Calculated properties

Within PET-MAD-S 1.6 (machine-learned potential), Sc₅GeTe₄ (I4/m) is found to have an isotropic shear modulus μ (Hill approximation) of 34.61 GPa, a polycrystalline Young's modulus (Hill) of 87.76 GPa, a stiffness matrix element C11 of 119.9 GPa, a stiffness matrix element C12 of 37.63 GPa, a stiffness matrix element C13 of 24.60 GPa and a stiffness matrix element C33 of 154.9 GPa.
Co substituting for Cu (site 6 of 6) in Ti3Cu6Al (Amm2) (16.7% Co) was studied in GGA-PBEsol, where its N(E) within ~0.4 eV of EF equals 0.705 states/eV per atom, its total spin magnetic moment of the cell equals 0.000 Bohr magnetons and its largest single-site spin moment (m_max) equals 0.000 Bohr magnetons.
SbTeSe (C2/m) was studied in r²SCAN (remark: doubtful: the gap is so narrow that the bands may be inverted), where its CBM effective mass equals 0.21 m_e.
Within r2SCAN+rVV10, a neutral In-on-Pb antisite (site 2 of 2) in LiInPb2O6 (R3) (30-atom cell) is found to have a total spin magnetic moment of the cell of 1 Bohr magnetons and a largest single-site spin moment (m_max) of 0.124 Bohr magnetons.
Within PET-MAD-S 1.6 (machine-learned potential), neutral antisite Nb on the vanadium sublattice in Nb₂VAu₂ (I4/mmm) (supercell size: 25 atoms, reference: pure elements) is found to have a ΔEf of 0.0 eV.
Within r²SCAN, CaNi2SiAs (I4mm) is found to have an enthalpy of formation of -0.7 eV per atom.
Within r2SCAN+D3(BJ), a sheet of Sn5S6Se4 (C2/m) (1 layer) is found to have a VBM depth below vacuum of 6.5 eV.
The (100) face of SrNbO₃ (I4/mcm) (8.5 Å thick film) was studied in MACE-MPA-0 (machine-learned potential), where its surface energy σ equals 1.0 J/m2.